{"formula": "hexagonal Zr", "sg": "No. 194", "case": "Al diffusion by exchange with a vacancy, substituting for Zr, as a complex with a vacant Zr site", "xc": "r²SCAN", "μ(Al) in the lowest-energy state [Bohr magnetons]": 0.0, "defect-induced volume change upon relaxation, lowest-energy state [Å^3]": -18.7, "minimum Al-Zr distance in the ground state [Å]": 3.08}
{"formula": "trigonal Ta2C", "sg": "No. 164", "case": "Ta-site Al", "xc": "r²SCAN", "atomic magnetic moment of aluminum [Bohr magnetons]": 0.0, "defect relaxation volume [Å^3]": -2.4, "shortest aluminum-carbon distance [Å]": 2.26}